DFT results

SnCd3Se2Te2 (P4mm) (+1% biaxial strain in the (001) plane) was studied in LDA, where its density of states N(E) averaged over approximately EF ± 0.2 eV equals 0.250 states/eV per atom, its E_strain equals 1.793 meV per atom and its average in-plane stress (tensile positive) equals 1.276 GPa.
PtNiSi2 (#31) (uniaxial [010] strain of +0.75%) was studied in PBE, where its density of states N(E) averaged over approximately EF ± 0.2 eV equals 0.271 states/eV per atom.
PdCd3 (#221) (uniaxial [001] strain of -1.5%) was studied in PBEsol, where its density of states N(E) averaged over approximately EF ± 0.2 eV equals 0.305 states/eV per atom, its average Fermi velocity equals 11.89 10⁵ m/s, its E_strain equals 0.237 meV per atom and its uniaxial stress (+ tensile, − compressive) equals -0.398 GPa.
GaB3As2Sb2 (P3m1) was studied in r2SCAN+D3(BJ), where its density of states N(E) averaged over approximately EF ± 0.2 eV equals 0.037 states/eV per atom.